Within r2SCAN+rVV10, hydrogen at an interstitial site in Mo3Sb4Te3 in Im-3m is found to have a binding energy of one added H atom of -0.97 eV, a volume that one added H atom takes up of 7.1 Å³ and a change of the cell's net moment with one H atom added of -0.92 μB.

Interstitial H in Y10Pt5Bi in Aea2 was studied in DFT-r2SCAN, where its binding energy of one added H atom equals 0.82 eV, its volume that one added H atom takes up equals 1.8 Å³ and its change of the cell's net moment with one H atom added equals 0.13 μB.